Simulation summary

formula  symmetry  method  result
Y2SrBaS5  Pnma  r²SCAN  E_form -2.4 eV atom⁻¹
CoFeGe4  P4/nbm  r²SCAN  μ_0M (r2SCAN) 0.00 T